clean (001) surface of C54-TiSi₂, reaction MoO2Cl2 → MoO2Cl* + Cl* at a full inhibitor layer of butanal (bound by butanal → C4H7O* + H*; 3.8 per nm²), less one molecule per cell,, slab cell with a surface area of 1.57 nm²
functional: optB88-vdW//r2SCAN+rVV10
remark: not checked against measurements; other bonds change too; the inhibitors move aside, over an unknown barrier; the slab has a lower form
E(adsorbed products) − E(separated reactants): -3.79 eV

amorphous SiO2 with 4.1 OH per nm², reaction ethanedithiol → C2H5S2* + H* (by S-H scission, opening one of the surface's Si-O bonds; ethanedithiol = 1,2-ethanedithiol), 1.45 nm² cell
functional: r2SCAN+rVV10
remark: not checked against measurements; one patch of a glass that a learned potential made; the slab has a lower form
E(adsorbed products) − E(separated reactants): -0.52 eV

the reaction CH3C(O)O* → CH2C(O)O* + H* on Ru(10-15)
functional: optB88-vdW//rev-vdW-DF2
remark: not checked against measurements
surface reaction energy ΔE, each adsorbate in its own cell: 0.25 eV

dissociation of adsorbed SiCl₄ into adsorbed SiCl₃ and Cl on O-covered, Si-terminated tetragonal MoSi₂(112) (12.1 O nm⁻²), lateral cell area: 1.24 nm²
functional: RPBE//rev-vdW-DF2
remark: not checked against measurements; the surface itself rearranges; the layer rearranges into a lower form than its reference; the layer has a lower arrangement that the search missed; may include a further rebuilding of the surface
surface reaction energy ΔE, each adsorbate in its own cell: -0.05 eV

a-Al₂O₃ with an OH site density of 7.2 sites/nm², reaction O-H* + Mo(NMe2)4 → O-Mo(NMe2)3* + HNMe2 (Mo(NMe2)4 = tetrakis(dimethylamido)molybdenum) at a full inhibitor layer of bis(dimethylamino)dimethylsilane (bound by SiMe2(NMe2)2 + H* → SiC4H12N* + C2H7N; 1.8 per nm²), less one molecule per cell,, slab cell with a surface area of 1.11 nm²
functional: HSE06-D3(BJ)//r2SCAN+rVV10
remark: not checked against measurements; one patch of a glass that a learned potential made; the slab has a lower form
E(adsorbed products) − E(separated reactants): -1.48 eV

elementary step cyclo[C(CHCH₃)CHCHCHCH]* → cyclo[C(CHCH₂)CHCHCHCH]* + H* on the Al/Ir-terminated IrAl(110) surface
functional: r2SCAN+rVV10//rev-vdW-DF2
remark: not checked against measurements
surface reaction energy ΔE, each adsorbate in its own cell: -0.53 eV

surface reaction CF₃CHO_ads → CF₃CO_ads + H_ads on single-crystal Rh(211)
functional: rev-vdW-DF2
remark: not checked against measurements
surface reaction energy ΔE, each adsorbate in its own cell: -0.33 eV

bare Mo(110), reaction MoCl5 → MoCl4* + Cl* at a full inhibitor layer of acetylacetone (enol) (bound by Hacac → C5H7O2* + ½ H2; 3.3 per nm²), 1.54 nm² cell
functional: r2SCAN+rVV10
remark: not checked against measurements; a product has no bond to the surface, and might desorb
E(adsorbed products) − E(separated reactants): -1.54 eV

hydroxylated (110) face of rutile SnO₂ with 4.7 terminal OH and 4.7 bridging OH per nm², reaction O-Sn(NMe2)3* → O-SnH(NMe2)2* + MeN=CH2 (β-hydride elimination; following O-H* + Sn(NMe2)4 → O-Sn(NMe2)3* + HNMe2; the grafted Sn is bonded to one O and one OH of the surface), lateral cell area of 1.29 nm²
functional: HSE06-D3(BJ)//r2SCAN+rVV10
remark: not checked against measurements; sensitive to the slab's thickness
reaction energy to the separated products at the best site found: 1.24 eV

surface reaction CH₂CHN(CH₂)CH₂_ads → CH₂CHNCH₂_ads + CH₂_ads on NiSi₂(111), Si termination
functional: rev-vdW-DF2
remark: not checked against measurements
surface reaction energy ΔE, each adsorbate in its own cell: 0.61 eV

surface reaction CH₂CH₂I_ads → C₂H₄_ads + I_ads on single-crystal Ir(111)
functional: r2SCAN+rVV10//rev-vdW-DF2
remark: not checked against measurements
surface reaction energy ΔE, each adsorbate in its own cell: -1.58 eV

pristine W(110), reaction [C4H10N]* + MoCl5 → Cl* + [C4H10N]MoCl4 at a full inhibitor layer of butylamine (bound by BuNH2 → C4H10N* + ½ H2; 6.1 per nm²), slab cell with a surface area of 1.48 nm²
functional: optB88-vdW//r2SCAN+rVV10
remark: not checked against measurements; other bonds change too
E(adsorbed products) − E(separated reactants): -0.07 eV
reaction energy from the separated reactants to the separated products: 0.50 eV

reaction Al(hfac)I* → AlI* + hfac* on Al-terminated θ-CuAl2(001), hfac: hexafluoroacetylacetonate
functional: rev-vdW-DF2
remark: this method puts whole depositions too far uphill; the surface itself rearranges
surface reaction energy ΔE, each adsorbate in its own cell: 0.18 eV

reaction Mo((CH3)3CNH)((CH3)3CN)(NH)* → Mo((CH3)3CNH2)((CH3)3CN)N* on Mo/N-terminated β-Mo2N(001)
functional: rev-vdW-DF2
remark: this method puts whole depositions too far uphill
surface reaction energy ΔE, each adsorbate in its own cell: 0.68 eV

CH₂CNHC* → CH₂CNC* + H* on Co/Si-terminated CoSi(100)
functional: RPBE//rev-vdW-DF2
remark: not checked against measurements
surface reaction energy ΔE, each adsorbate in its own cell: -0.28 eV

MoCl* + H* → Mo* + HCl* on Mo₃Si (110), Si-terminated surface
functional: optB88-vdW//rev-vdW-DF2
remark: this method puts whole depositions too far uphill
surface reaction energy ΔE, each adsorbate in its own cell: 1.77 eV